Calculated properties

Formula  System  Method  Remark  ¹¹⁵In C_Q [MHz]
amorphous multicomponent oxide with In, Ga and Zn cations in a mole ratio of 4:1:1  In atom (bonded to 6 O; 3.45 Å from the defect) at interstitial H (charge +1; as a hydroxyl; nearest metals In at 2.4 Å, In at 2.8 Å, In at 2.8 Å, In at 2.9 Å and Ga at 3.0 Å)  HSE06 on r2SCAN geometries  such values missed their lab check, which had only other elements; a learned potential made the glass  -151
amorphous In-Ga oxide (In:Ga = 1:1)  In atom (bonded to 5 O; 3.83 Å from the defect) at interstitial H (charge -1; as a hydroxyl; nearest metals Ga at 2.4 Å, In at 2.6 Å, Ga at 2.9 Å, Ga at 3.0 Å and Ga at 3.1 Å)  LAK on r2SCAN geometries  such values missed their lab check, which had only other elements; a learned potential made the glass; metals trap two of the electrons, and in HSE06 such forms are almost never as stable as charge +1; includes a lasting rearrangement of the glass  -156
amorphous multicomponent oxide with In, Ga and Zn cations in a mole ratio of 5:1:3  In atom (bonded to 6 O at 2.17 to 2.49 Å), undefected host, quenched structure no. 2  r2SCAN with semicore states  such values missed their lab check, which had only other elements; a learned potential made the glass  232
amorphous form of InGaZnO4  In atom (bonded to 6 O; 3.66 Å from the defect) at an O vacancy holding one H (charge +1; as H on metal; the missing O was bonded to 1 In, 2 Ga and 1 Zn; nearest metals Ga at 1.8 Å, Zn at 2.1 Å, In at 2.3 Å, Ga at 2.3 Å and Ga at 3.4 Å)  HSE06 on r2SCAN geometries  such values missed their lab check, which had only other elements; a learned potential made the glass  215